Computed values

r2SCAN predicts that the (0001) face of Hf8C4N in R-3m (terminated by a half layer of N, with 4 Hf beneath) has an E_surf of 2.20 J/m².
PBE0 gives Al on Y's site next to Al on Y's site in cubic Y2O3 in Ia-3 (remark: the host may rearrange around Al_Y–Al_Y(+2)) a charge-state transition level (2+/+) referenced to the VBM of 1.16 eV.
r²SCAN with HSE06 band edges gives C substituting for O in rhombohedral YOF (remark: further charges may be stable) a number of unpaired electrons in the +4 charge state of 0.00, a number of unpaired electrons in the +2 charge state of 2, a number of unpaired electrons in the +1 charge state of 1, a number of unpaired electrons in the 0 charge state of 2, a number of unpaired electrons in the -1 charge state of 1 and a number of unpaired electrons in the -2 charge state of 0.00.
r2SCAN gives the (001) face of vanadium iron boride (VFe2B4) in Immm (Fe-terminated, with B beneath) a site-projected magnetic moment of the outermost Fe atoms of 2.17 μ_B.
r2SCAN predicts that a neutral In monovacancy in Zr-Co-In compound Zr2Co2In in P4/mbm (In-rich) (remark: ends as Co on In's site beside a vacancy of Co) has an E_f of 2.50 eV.
r²SCAN with HSE06 band edges predicts that a Zn monovacancy in Zn3SeS2 in Cc (4a position with (x, y, z) = (0.02, 0.24, 0.5)) has a PL FWHM (300 K, electron capture, initial charge -1) of 0.38 eV.
r²SCAN+rVV10 with HSE06 band edges predicts that Mg substituting for Er in cesium sodium erbium chloride (Cs2NaErCl6) in Fm-3m (remark: further charges may be stable) has an unpaired electron count excluding 4f shells at charge 0 of 1 and an unpaired electron count excluding 4f shells at charge -1 of 0.00.
r²SCAN with HSE06 band edges gives N substituting for O in calcium platinum oxide (CaPt3O6) in Cmmm (lattice site 8p, (x, y, z) = (0.21, 0.37, 0)) a number of unpaired electrons in the 0 charge state of 1 and a number of unpaired electrons in the -1 charge state of 0.00.
r²SCAN+rVV10 gives ZnIn2S4 in R3m a calculated monolayer energy gap of 0.00 eV.
r²SCAN with HSE06 band edges gives a Ca-on-Ga antisite in calcium gallium nitride (Ca3Ga2N4) in C2/c (remark: further charges may be stable) a PL FWHM (300 K, electron capture, initial charge 0) of 0.50 eV.
r2SCAN gives the Zn–N complex (Zn(Ga)–N(O)) in indium gallium zinc oxide (InGaZnO4) in P2/m (chemically ordered alloy) (remark: the host may rearrange around N_O–Zn_Ga(+2); the host may rearrange around N_O(+3); N_O(+3) may not be converged) a pairing energy (N(O) (q = +3) + Zn(Ga) (q = -1) ⇌ (N(O)–Zn(Ga)) (q = +2), energy cost of separating the pair) of 1.77 eV.
r²SCAN with HSE06 band edges predicts that Ga substituting for Ge in ZnAl2GeN4 in I-42m (remark: further charges may be stable) has a charge-state transition level (0/-) referenced to the VBM of 0.90 eV and a charge-state transition level (0/-) under the CBM of 3.33 eV.
DD-RSH-CAM predicts that interstitial H in ordered BeTe0.5Se0.5 in I-42d has a charge-state transition level (+/-) referenced to the VBM of 1.33 eV and a charge-state transition level (+/-) under the CBM of 1.95 eV.
r2SCAN gives a neutral Pd monovacancy in barium palladium hydride (Ba2PdH4) in Pnma (Pd-rich) a defect formation energy without geometry optimisation of 1.71 eV and a variation of the total magnetic moment of 0.0 μ_B.
r²SCAN+rVV10 gives a neutral S vacancy in Ag2HgSnS4 in I-42m (S-rich) a defect formation energy without geometry optimisation of 2.47 eV and a variation of the total magnetic moment of 0.0 μ_B.
r²SCAN+rVV10 predicts that a random mixed crystal of WTe1.933S0.067 in P63/mmc has a V/N of 25.5 A^3/atom.
r2SCAN gives the (100) surface of Pr2Be2GeO7 in P-421m (ending in O over Pr, from the bulk band edges) (remark: 4f levels left out) an electron affinity χ of 0.76 eV.
r²SCAN with HSE06 band edges gives C substituting for P in calcium silver phosphide (CaAgP) in P-62m (1a site (0, 0, 0), most favorable growth conditions for the defect) a formation energy in the 0 charge state with the Fermi level at the valence band maximum of 3.42 eV and a formation energy in the -1 charge state with the Fermi level at the valence band maximum of 3.44 eV.
r2SCAN gives the (102) face of ordered Mg0.75Zn0.25O in Pmmm (Mg3ZnO4-terminated, with Mg3ZnO4 beneath) an offset of the empty surface band minimum below the bulk CBM of 0.56 eV and a tensile surface stress τ averaged over in-plane directions of 3.7 N/m.
HSE06 predicts that Sc substituting for C in 4H-SiC (Wyckoff position 2b at (1/3, 2/3, 0.44)) (remark: further charges may be stable) has a charge-state transition level (0/-) referenced to the VBM of 2.94 eV and a charge-state transition level (0/-) under the CBM of 0.20 eV. As measured, SiC (6H, P63mc) has a defect level above the valence band of 0.55 eV (for Sc, acceptor, thermal ionisation energy, one of two values, Hall or admittance spectroscopy) and a defect level above the valence band of 0.24 eV (for Sc, acceptor).
r2SCAN predicts that the (021) face of CrB-type HfAl (Al-terminated, with Hf beneath) has a work function Φ of 4.48 eV.
r2SCAN predicts that the (11-20) face of iridium tin boride (Ir6Sn5B2) in P-62m (terminated by a half layer of Sn, with 2 Sn beneath and, on the other side, terminated by a half layer of Sn, with Sn2B2 beneath) has an avg. surface energy γs of 1.24 J/m² and an average tensile surface stress (τ11 + τ22)/2 of 1.2 N/m.
r2SCAN predicts that the (100) face of rutile RhO2 (O-terminated, with Rh beneath) has a tensile surface stress τ averaged over in-plane directions of 2.4 N/m.
r2SCAN predicts that the (101) surface of YTa6C3S6 in C2/m (ending in 3 S over YTa6C3) has a tensile surface stress τ averaged over in-plane directions of 2.0 N/m.